Computed values

HISS run on PdNbZr2(110) slab (space group P4/mmm, No. 123), 7.1 Å thick film finished: computed bandgap energy = 0.00 eV
r2SCAN run on Pb7S3Se4 (space group C2/m, No. 12) finished: computed largest eigenvalue gap in the neighborhood of the Fermi level = 0.661 eV, computed energy separation between the highest filled and lowest empty states = 0.661 eV
r2SCAN run on NiCo2TiSi5 (space group P3m1, No. 156), neutral nickel monovacancy, 36 atoms/cell finished: average DOS within approximately ±0.4 eV of the Fermi level = 0.366 states/eV per atom
r2SCAN run on Al6Rh4CoPt (space group Amm2, No. 38) (remark: doubtful: it includes the strain energy of another functional's geometry) finished: PtCo5Al6–PtRh5Al6 mixing energy (Cmmm endmembers as reference) = 15.34 meV/atom
HSE06 run on GaSb (space group P42/mnm), neutral Sb vacancy, 32-atom cell finished: computed largest eigenvalue gap in the neighborhood of the Fermi level = 0.318 eV, computed energy separation between the highest filled and lowest empty states = 0.000 eV [experiment: undoped GaSb (zincblende, F-43m): band gap = 0.67 eV (300 K)]
r2SCAN run on Al6Cu (space group I4/mmm, No. 139) finished: cell length a = 2.814 Å, cell parameter along the c axis = 26.72 Å
LDA run on GeSiO4 (space group P-421m, No. 113), neutral silicon monovacancy, 24 atoms per supercell, pure elements as reference (remark: doubtful: it includes the strain energy of another functional's geometry) finished: ΔEf = 15.12 eV
r2SCAN+rVV10 run on ZrIBr2 (space group Amm2), neutral Zr-on-I antisite, 32-atom cell, from the pure elements finished: ΔEf = 5.67 eV
PET-OMat-S (machine-learned potential) run on Al8PtNiCo4Ru2 (space group I4/mmm, No. 139) finished: formation energy = -0.68 eV/atom
PBEsol run on ScY4Sb5, (100)-oriented slab, t_film ≈ 14 Å, surface ∥ parent {310}_cubic finished: cell length a = 6.066 Å, length of lattice vector b = 9.573 Å, ⟨dNN⟩ = 2.949 Å, vertical distance between the top and bottom atoms = 13.81 Å
TASK run on SnCr2Ag2S6(110) slab (space group C2/m, No. 12), 10.3 Å thick film finished: magnetization M = 0.55 Bohr magnetons per atom
PET-OMAD-S (machine-learned potential) run on RbKCs2Se6 (space group Cm, No. 8) finished: formation energy = -0.82 eV/atom